First-principles data

Compound & Symmetry & Case & Functional & Remark & Interstitial I–vacancy binding energy without zero-point correction (positive = attractive) [eV] & Energy released when the vacancy captures an interstitial I atom (positive if exothermic, with r²SCAN zero-point correction) [eV] \\
\hline
hexagonal TaN & P-6m2 & one I atom captured by the Ta monovacancy, I next to 6 N and 8 Ta & PBEsol on rescaled r2SCAN geometries & not checked against measurements; the small cell strains the interstitial, raising its energy & 10.91 & 10.93 \\